{"compound": "SnSi2O6", "space_group": "C2", "system": "-1.2% biaxial strain in the (010) plane", "method": "rigid-ion Morse (force field)", "remark": "doubtful: it relaxed to a cell whose proportions differ from the given one's by over 8%", "energy difference ΔE with respect to the unstrained lattice [meV/atom]": 0.956, "average in-plane stress (tensile positive) [GPa]": -0.871}
{"compound": "GaAl4P5", "space_group": "I-4m2", "system": "-1% biaxial strain in the (001) plane", "method": "DFT (PBE)", "energy difference ΔE with respect to the unstrained lattice [meV/atom]": 1.756, "average in-plane stress (tensile positive) [GPa]": -1.326}
{"compound": "γ-Y2Si2O7", "system": "(001)-plane biaxial strain: -1.5%", "method": "PET-OMat-S (machine-learned potential)", "energy difference ΔE with respect to the unstrained lattice [meV/atom]": 4.092, "average in-plane stress (tensile positive) [GPa]": -3.370}
{"compound": "VNbTaN3", "space_group": "Pm", "system": "(100)-plane biaxial strain: +1.2%", "method": "MACE-MPA-0 (machine-learned potential)", "energy difference ΔE with respect to the unstrained lattice [meV/atom]": 5.524, "average in-plane stress (tensile positive) [GPa]": 7.099}
{"compound": "wurtzite GaN", "system": "(0001)-plane biaxial strain: +4.5%", "method": "r2SCAN meta-GGA", "energy difference ΔE with respect to the unstrained lattice [meV/atom]": 59.15, "average in-plane stress (tensile positive) [GPa]": 16.96}
{"compound": "cubic perovskite PbCsCl3", "system": "(001)-plane biaxial strain: -0.8%", "method": "DFT (PBE)", "energy difference ΔE with respect to the unstrained lattice [meV/atom]": 1.015, "average in-plane stress (tensile positive) [GPa]": -0.466}
{"compound": "trigonal Se", "space_group": "P3221", "system": "(0001)-plane biaxial strain: -3.6%", "method": "optB88-vdW", "energy difference ΔE with respect to the unstrained lattice [meV/atom]": 7.689, "average in-plane stress (tensile positive) [GPa]": -1.403}
{"compound": "Hg2SSe", "space_group": "P3m1", "system": "(0001)-plane biaxial strain: -2.4%", "method": "Stillinger-Weber (force field)", "energy difference ΔE with respect to the unstrained lattice [meV/atom]": 9.566, "average in-plane stress (tensile positive) [GPa]": -2.465}
{"compound": "BaSrTi2O6", "space_group": "I4mm", "system": "+2% uniaxial strain along [100]", "method": "DFT (PBEsol)", "energy difference ΔE with respect to the unstrained lattice [meV/atom]": 3.970, "axial stress under uniaxial loading (tensile positive) [GPa]": 5.331}
{"compound": "GeSiN2O", "space_group": "Cc", "system": "+3% biaxial strain in the (010) plane", "method": "PET-OMAD-S (machine-learned potential)", "energy difference ΔE with respect to the unstrained lattice [meV/atom]": 18.85, "average in-plane stress (tensile positive) [GPa]": 7.730}
{"compound": "Mn2NiZn", "space_group": "P4/mmm", "system": "+1% uniaxial strain along [100]", "method": "PET-OMat-S (machine-learned potential)", "energy difference ΔE with respect to the unstrained lattice [meV/atom]": 0.171, "axial stress under uniaxial loading (tensile positive) [GPa]": 0.385}
{"compound": "GaAlNP", "space_group": "Cm", "system": "+1.6% biaxial strain in the (001) plane, other dimensions held", "method": "MACE-MPA-0 (machine-learned potential)", "energy difference ΔE with respect to the unstrained lattice [meV/atom]": 5.499, "average in-plane stress (tensile positive) [GPa]": 3.470}
{"compound": "Ti3HfO8", "space_group": "Pmmm", "system": "uniaxial strain ∥ [010]: +1.6%", "method": "PET-OMAD-S+D3(BJ) (machine-learned potential)", "energy difference ΔE with respect to the unstrained lattice [meV/atom]": 3.253, "axial stress under uniaxial loading (tensile positive) [GPa]": 6.067}
{"compound": "Ga2Al2SiO8", "space_group": "Cm", "system": "+1.5% biaxial strain in the (001) plane", "method": "MACE-MPA-0+D3(BJ) (machine-learned potential)", "energy difference ΔE with respect to the unstrained lattice [meV/atom]": 4.957, "average in-plane stress (tensile positive) [GPa]": 5.167}
{"compound": "Sn2GeSiO8", "space_group": "Imm2", "system": "(001)-plane biaxial strain: -3.6%", "method": "rigid-ion Morse (force field)", "energy difference ΔE with respect to the unstrained lattice [meV/atom]": 40.44, "average in-plane stress (tensile positive) [GPa]": -18.22}
{"compound": "Cd4KP3", "space_group": "R-3m", "system": "(0001)-plane biaxial strain: -1.5%", "method": "PET-OMAD-S (machine-learned potential)", "energy difference ΔE with respect to the unstrained lattice [meV/atom]": 4.098, "average in-plane stress (tensile positive) [GPa]": -1.900}
{"compound": "In2AlGaN4", "space_group": "P3m1", "system": "-1.6% uniaxial strain along [11-20]", "method": "SevenNet-l3i5 (machine-learned potential)", "energy difference ΔE with respect to the unstrained lattice [meV/atom]": 2.015, "axial stress under uniaxial loading (tensile positive) [GPa]": -2.982}
{"compound": "CuAu-ordered Ga2PAs", "space_group": "P-4m2", "system": "uniaxial strain ∥ [001]: +0.5%", "method": "PBE+D3(BJ)", "energy difference ΔE with respect to the unstrained lattice [meV/atom]": 0.147, "axial stress under uniaxial loading (tensile positive) [GPa]": 0.434}
{"compound": "cubic Rb2SiF6", "system": "uniaxial strain ∥ [001]: +0.5%", "method": "DFT (PBEsol)", "energy difference ΔE with respect to the unstrained lattice [meV/atom]": 0.176, "axial stress under uniaxial loading (tensile positive) [GPa]": 0.128}
{"compound": "Bi2SSeTe", "space_group": "R3m", "system": "+1% (0001) biaxial strain, out-of-plane dimension fixed", "method": "SevenNet-l3i5+D3(BJ) (machine-learned potential)", "energy difference ΔE with respect to the unstrained lattice [meV/atom]": 1.786, "average in-plane stress (tensile positive) [GPa]": 0.965}
{"compound": "ZrNF", "space_group": "F-43m", "system": "uniaxial strain ∥ [001]: -1%", "method": "PET-OMat-S (machine-learned potential)", "energy difference ΔE with respect to the unstrained lattice [meV/atom]": 1.335, "axial stress under uniaxial loading (tensile positive) [GPa]": -3.693}
{"compound": "TaO2F", "space_group": "P4/mmm", "system": "[110] axis strained by +1.5%, remaining dimensions unchanged", "method": "PET-OMAD-S (machine-learned potential)", "energy difference ΔE with respect to the unstrained lattice [meV/atom]": 3.777, "axial stress under uniaxial loading (tensile positive) [GPa]": 5.344}
{"compound": "Ag3W4", "space_group": "Fmm2", "system": "[001] axis strained by -4.5%, remaining dimensions unchanged", "method": "SevenNet-l3i5 (machine-learned potential)", "energy difference ΔE with respect to the unstrained lattice [meV/atom]": 39.02, "axial stress under uniaxial loading (tensile positive) [GPa]": -16.85}
{"compound": "Sc2AsPO8", "space_group": "I-4m2", "system": "[100] axis strained by +3%, remaining dimensions unchanged", "method": "SevenNet-0+D3(BJ) (machine-learned potential)", "energy difference ΔE with respect to the unstrained lattice [meV/atom]": 7.062, "axial stress under uniaxial loading (tensile positive) [GPa]": 6.331}
{"compound": "Mo4SSeTe6", "space_group": "P3m1", "system": "+2.25% uniaxial strain along [11-20], other dimensions held", "method": "rev-vdW-DF2", "energy difference ΔE with respect to the unstrained lattice [meV/atom]": 4.539, "axial stress under uniaxial loading (tensile positive) [GPa]": 2.813}
{"compound": "Bi2NiRu", "space_group": "P-3m1", "system": "(0001)-plane biaxial strain: +0.8%", "method": "MACE-MPA-0 (machine-learned potential)", "energy difference ΔE with respect to the unstrained lattice [meV/atom]": 0.968, "average in-plane stress (tensile positive) [GPa]": 0.956}
{"compound": "SnAuAg", "space_group": "I4/mmm", "system": "[110] axis strained by +3%, remaining dimensions unchanged", "method": "DFT (PBEsol)", "remark": "doubtful", "energy difference ΔE with respect to the unstrained lattice [meV/atom]": 8.027}
{"compound": "V3Ga3N8", "space_group": "P-6", "system": "uniaxial strain ∥ [11-20]: +0.8%", "method": "revPBE", "remark": "doubtful: it includes the strain energy of another functional's geometry", "energy difference ΔE with respect to the unstrained lattice [meV/atom]": -0.975}
{"compound": "GaInPSb", "space_group": "Pm", "system": "(001)-plane biaxial strain: -1.5%", "method": "SevenNet-0 (machine-learned potential)", "energy difference ΔE with respect to the unstrained lattice [meV/atom]": 2.741, "average in-plane stress (tensile positive) [GPa]": -1.048}
{"compound": "cubic TaBiBa2O6", "system": "uniaxial strain ∥ [001]: +2%", "method": "PET-OMat-S (machine-learned potential)", "energy difference ΔE with respect to the unstrained lattice [meV/atom]": 4.107, "axial stress under uniaxial loading (tensile positive) [GPa]": 3.888}
{"compound": "WNbO4", "space_group": "Cmmm", "system": "uniaxial strain ∥ [100]: -1.6%", "method": "DFT (PBE)", "energy difference ΔE with respect to the unstrained lattice [meV/atom]": 5.301, "axial stress under uniaxial loading (tensile positive) [GPa]": -9.044}
{"compound": "ZrTiO4", "space_group": "P2/c", "system": "-2.4% biaxial strain in the (001) plane", "method": "DFT (PBEsol)", "energy difference ΔE with respect to the unstrained lattice [meV/atom]": 12.22, "average in-plane stress (tensile positive) [GPa]": -6.191}